Calculated properties

Compound  Space group  Case  Functional  Remark  Result
rhombohedral Ag7 F31 Zr6  #148  uniaxial strain ε = -0.5% along [112̄0]  DFT-HSE06  -  calculated band gap 4.9 eV
monoclinic S1 Sc4 Se1 Te4  #6  -  rev-vdW-DF2  -  direction-averaged hole mass mh (harmonic mean) 0.243 m0
tetragonal Ga1 Mg2 Zr1  #139  same cell size and shape as ZrGaAl₂  DFT-r2SCAN  -  density of states within about 0.2 eV of the Fermi energy 0.843 states/eV per atom; average vF 3.881 10⁵ m/s
monoclinic Al1 As1 In6 P2 Sb4  #8  -  DFT-r2SCAN  doubtful: the gap is so narrow that the bands may be inverted  CBM effective mass 0.03 m0
tetragonal F6 Ho1 K1 Rb2  #87  -  SevenNet-l3i5 (machine-learned potential)  -  lowest q = 0 optical phonon frequency ν_opt (minus sign if imaginary) -49.19 cm⁻¹
hexagonal Ga2 Te3  #169  -  r2SCAN0  -  calculated minimum vertical band gap 2.296 eV
Pb2ZrTiO6  Pmm2  -  DFT-PBEsol  -  longest Zr bond length in the first coordination shell 2.295 Å
orthorhombic Fe1 Ni4 Pt1  #65  +3% biaxial strain parallel to (100)  PBEsol+DMFT  -  largest paramagnetic-state d-shell local moment at long times 2.682 μB; highest instantaneous on-site magnetic moment of the d electrons 2.870 μB
trigonal Nb2 S1 Se1 Te2  #156  ordered P3m1 structure with 8% unlike-atom pairs  PBEsol+DMFT  -  largest paramagnetic-state d-shell local moment at long times 0.275 μB; highest instantaneous on-site magnetic moment of the d electrons 1.735 μB; mass enhancement m*/m 1.165
orthorhombic C2 N3 Ti5  #71  -  DFT-PBEsol  -  lowest q = 0 optical phonon frequency ν_opt (minus sign if imaginary) 179.4 cm⁻¹
tetragonal Fe1 O6 Pb2 Ta1  #123  -3.6% biaxial strain parallel to (110), zero out-of-plane strain  LDA+U  not the ground state  magnetic moment per atom 0.5 μB/atom
LiCdInSe3  Cm  -  PBEsol+D3(BJ)  doubtful  direction-averaged hole mass mh (harmonic mean) 0.394 m0